perovskite-type SrTiO3 with 1 W on the Ti sublattice and 1 vacancy on the Sr sublattice per 8 formula units, lowest arrangement found, stress-free, space group R3, pseudocubic axes a ≤ b ≤ c by DFT (PBEsol) (remark: not checked against measurements; the cell is polar, so this may be a frozen ferroelectric's response; omits the quantum motion that keeps real SrTiO3 non-polar; includes local shifts around the defects) => P_ion (formal charges) 14.6 μC/cm2
a (001) superlattice of anatase TiO2 and HfO2, 1 and 1 cation planes in turn, stress-free, space group C2, the ideal anatase cell's axes a ≤ b by r²SCAN+rVV10 (remark: not checked against measurements; the cell is polar, so this may be a frozen ferroelectric's response) => P_ion (formal charges) 9.9 μC/cm2